crystal & symmetry & theory & remark & B/G & vl [km s⁻¹] & sound velocity vT (shear mode) [km s⁻¹] & mean acoustic wave velocity [km s⁻¹] & Debye temperature [K] & κ_min [W m-1 K-1] \\
\hline
Sc8Cu2Ga & C2/m & DFT-r2SCAN & metallic, and in good metals electrons carry most of the heat & 2.04 & 5.26 & 2.86 & 3.20 & 345 & 0.80 \\
CrRh5Al4 & P4/mmm, #123 & DFT-r2SCAN & metallic, and in good metals electrons carry most of the heat & 1.89 & 6.44 & 3.59 & 3.99 & 501 & 1.3 \\
Y2Ru2Zn3 & C2/m & DFT-r2SCAN & metallic, and in good metals electrons carry most of the heat & 3.25 & 4.42 & 2.07 & 2.33 & 261 & 0.67 \\
Ta3MoMn2 & P4/mmm, #123 & DFT-r2SCAN & metallic, and in good metals electrons carry most of the heat & 2.49 & 5.20 & 2.66 & 2.98 & 360 & 0.96 \\
YSi3N5 & P212121, #19 & DFT-r2SCAN & - & 1.64 & 8.81 & 5.11 & 5.67 & 752 & 2.1 \\
Mg2MnTeO6 & R3, #146 & r2SCAN+U & - & 2.12 & 7.02 & 3.78 & 4.22 & 564 & 1.6 \\
Al(HPO4)(H2PO4)·H2O & P21/c, #14 & r2SCAN+rVV10 & - & 1.45 & 6.30 & 3.78 & 4.18 & 598 & 1.8 \\
Ba3Sr4Sn4 & Immm, #71 & DFT-r2SCAN & - & 1.69 & 3.19 & 1.84 & 2.04 & 176 & 0.32 \\
W3MoTe6Se2 & P-6m2 & r2SCAN+rVV10 & - & 1.29 & 3.13 & 1.93 & 2.13 & 219 & 0.46 \\
Ag3Sn2GeTe6 & C2/m, #12 & r2SCAN+rVV10 & metallic, and in good metals electrons carry most of the heat & 2.17 & 3.66 & 1.96 & 2.19 & 218 & 0.48 \\
NbPN3 & Amm2, #38 & DFT-r2SCAN & metallic, and in good metals electrons carry most of the heat & 2.62 & 8.81 & 4.43 & 4.97 & 616 & 1.7 \\
NbNiTe5 & Cmcm, #63 & r2SCAN+rVV10 & metallic, and in good metals electrons carry most of the heat & 2.07 & 2.97 & 1.61 & 1.80 & 179 & 0.39 \\
FeAlIrO6 & P-31c, #163 & r2SCAN+U & - & 1.89 & 6.95 & 3.87 & 4.31 & 596 & 1.8 \\
C24H26N4O6S2 & P-1, #2 & r2SCAN+rVV10 & - & 2.86 & 3.62 & 1.76 & 1.98 & 281 & 0.90 \\
EuZrS3 & Pnma, #62 & DFT-r2SCAN & - & 1.72 & 4.55 & 2.61 & 2.90 & 307 & 0.69 \\
La3Si6N11 & P4bm, #100 & DFT-r2SCAN & - & 1.56 & 7.87 & 4.63 & 5.13 & 657 & 1.8 \\
K2Sm2IrO7 & R-3c, #167 & DFT-r2SCAN & - & 2.04 & 4.75 & 2.59 & 2.89 & 353 & 0.93 \\
FeCoSn4 & I422 & DFT-r2SCAN & metallic, and in good metals electrons carry most of the heat & 1.57 & 4.20 & 2.47 & 2.73 & 305 & 0.71 \\
Pd4Cu5B & C2/m & DFT-r2SCAN & metallic, and in good metals electrons carry most of the heat & 5.20 & 4.59 & 1.79 & 2.03 & 259 & 0.84 \\
Ba2Pt3AuGa4 & P-4m2, #115 & DFT-r2SCAN & metallic, and in good metals electrons carry most of the heat & 5.23 & 3.27 & 1.28 & 1.45 & 155 & 0.42 \\
ordered LaNi2As0.5P1.5 & P-4m2, #115 & DFT-r2SCAN & metallic, and in good metals electrons carry most of the heat & 1.89 & 5.69 & 3.17 & 3.53 & 418 & 1.1 \\
EuFe2Si2 & I4/mmm, #139 & DFT-r2SCAN & metallic, and in good metals electrons carry most of the heat & 1.40 & 5.21 & 3.15 & 3.48 & 409 & 1.0 \\
SnSbF5 & Pbcm, #57 & r2SCAN+rVV10 & - & 1.88 & 3.01 & 1.68 & 1.87 & 221 & 0.56 \\
HgCdOSe & Pca21, #29 & DFT-r2SCAN & - & 4.30 & 3.17 & 1.34 & 1.51 & 162 & 0.42 \\